DFT results

compound  symmetry  functional  remark  net moment [μB/atom]
K₃Rh₂  P1̄, no. 2  r²SCAN  the magnetic order is undecided  0.08
rhombohedral Bi₂Te₃  -  r2SCAN+rVV10  -  0.00